First-principles data

CNAS (Ca₃Al₃NbSi₂O₁₄); r2SCAN meta-GGA; bulk modulus B0: 113 GPa
NaInW₂O₈ (No. 13); r2SCAN meta-GGA; bulk modulus B0: 94 GPa
Zr₃InN (No. 127); r2SCAN meta-GGA; bulk modulus B0: 145 GPa
Zr₈Rh₃Cu (No. 123); r2SCAN meta-GGA; bulk modulus B0: 133 GPa
La₄IrGe₂ (No. 12); r2SCAN meta-GGA; bulk modulus B0: 60 GPa
Hf2PdCu3Al2 (P3m1); r2SCAN meta-GGA; bulk modulus B0: 150 GPa
Ca₄Au₃As (No. 139); r2SCAN meta-GGA; bulk modulus B0: 56 GPa
BaTh₂S₅ (No. 14); r2SCAN+rVV10; bulk modulus B0: 71 GPa
Mg₂NiCu₅ (No. 123); r2SCAN meta-GGA; bulk modulus B0: 118 GPa
LaInO₃ (No. 11); r2SCAN meta-GGA; bulk modulus B0: 91 GPa
BaB2Se4 (Cccm); r2SCAN+rVV10; bulk modulus B0: 39 GPa
Sr₂ZnAs₂ (No. 72); r2SCAN+rVV10; bulk modulus B0: 51 GPa